First-principles data

amorphous Ta0.58Bi0.19Ti0.16Hf0.07O2.2; r2SCAN+rVV10 (remark: a learned potential made the glass; this method failed its lab check; its conductivities tend to be low); AF thermal conductivity at 600 K: 0.813 W m-1 K-1
amorphous Zn0.74Mg0.15Zr0.11O1.11; r2SCAN+rVV10 (remark: a learned potential made the glass; this method failed its lab check; its conductivities tend to be low); AF thermal conductivity at 600 K: 0.928 W m-1 K-1
amorphous S0.61Ge0.21Te0.18; r2SCAN+rVV10 (remark: a learned potential made the glass); harmonic phonon specific heat at 500 K: 0.415 J/(g K); harmonic phonon specific heat at 600 K: 0.420 J/(g K)
amorphous yttrium-oxygen (40 at.% Y and 60 at.% O), Be_Y defect; HSE06 (remark: this method failed its lab check; a learned potential made the glass); standard deviation of the (0/-1) charge transition level above the VBM across sites: 0.19 eV
amorphous Al0.7P0.3O1.8; r2SCAN+rVV10 (remark: a learned potential made the glass; this method failed its lab check; its conductivities tend to be low); AF thermal conductivity at 600 K: 1.28 W m-1 K-1
amorphous Bi58Pb42 oxide; r2SCAN+rVV10 (remark: a learned potential made the glass); mass density: 8.37 g/cm3
amorphous Ta44Si31Hf25 oxide; r2SCAN+rVV10 (remark: a learned potential made the glass); mean Born charge of Hf: 4.95 e; mean Born charge of O: -2.20 e; mean Born charge of Si: 3.78 e; mean Born charge of Ta: 5.66 e
amorphous silicon-nitrogen-oxygen (36.4 at.% Si, 18.2 at.% N and 45.5 at.% O), Os_Si defect, site-to-site average; HSE06 (remark: this method missed its lab check in oxides; a learned potential made the glass; HSE06 spreads holes too much in silica); ε_vert(0→-1) − E_VBM: 4.55 eV; vertical CTL (0 → -1) depth from the CBM: 0.90 eV; ε_vert(-1→0) − E_VBM: 1.64 eV; vertical CTL (-1 → 0) depth from the CBM: 3.82 eV; ε_vert(-2→-1) − E_VBM: 2.95 eV; vertical CTL (-2 → -1) depth from the CBM: 2.50 eV